Task: estimate the PET-MAD-S 1.6 (machine-learned potential) result for PbAl2S4 (P4/nbm, #125).
Answer: ΔHf -1.15 eV per atom